DFT results

Calculations on rhombohedral Sn4Cu2Rh (space group No. 166) with DFT (r2SCAN) yield a reflectivity at 450 nm of 68 %, a reflectivity at 550 nm of 60 %, a reflectivity at 633 nm of 62 % and a reflectivity at 650 nm of 63 %.

Calculations on orthorhombic ThRb5F9 (space group No. 36) with DFT (r2SCAN) yield a mean atoms-in-molecules (AIM) basin volume for Rb of 25.4 Å^3, a mean atoms-in-molecules (AIM) basin volume for Th of 16.6 Å^3 and a mean atoms-in-molecules (AIM) basin volume for F of 16.5 Å^3.

Calculations on AgZnAl (space group P3m1) with DFT (r2SCAN) yield a Re εr at 633 nm wavelength of -28 and an ε″(633 nm) of 22.

Calculations on triclinic C16H19NO (space group No. 2) with r²SCAN+rVV10 yield an unsigned quadrupole coupling constant (QCC) of N of 3.66 MHz and a max. NQR freq. (N) of 3.04 MHz.

With DFT (r2SCAN), we obtain for monoclinic AlPt2Rh8 (space group No. 12) a plasma frequency ωp of 3.86 eV, an rms electron group velocity at EF of 2.66 ×10⁵ m/s, a λ × ρ0 of 9.61 ×10⁻¹⁶ Ω m², a minimum plasma energy ħω_p of 3.37 eV, a maximum plasma frequency of 4.38 eV and a resistivity scaling figure of merit ρλ for the best axis of 7.46 ×10⁻¹⁶ Ω m².

Calculations on kalsilite (AlKSiO4) (space group No. 173) with DFT (r2SCAN) yield a mean atoms-in-molecules (AIM) basin volume for K of 19.7 Å^3, a mean atoms-in-molecules (AIM) basin volume for Al of 3.5 Å^3, a mean atoms-in-molecules (AIM) basin volume for Si of 2.7 Å^3 and a mean atoms-in-molecules (AIM) basin volume for O of 18.2 Å^3.

With DFT (r2SCAN), we obtain for orthorhombic Pd5IrLa6 (space group No. 71) an unscreened Drude plasma frequency ħω_p of 4.48 eV, a smallest principal value of unscreened ħω_p of 4.15 eV, a lowest plasmon energy of 10.85 eV, a fraction of incident sunlight absorbed by an opaque specimen of 46 %, a daylight transmission at 10 nm thickness of 24 % and a hyperbolic window width of 0.00 eV.

With r²SCAN + spin-orbit coupling, we obtain for Ta6MnFe5 (space group Immm) a Mn orbital magnetic moment (spin quantization axis along b) of 0.004 μB and a Mn orbital magnetic moment (spin quantization axis along c) of 0.011 μB.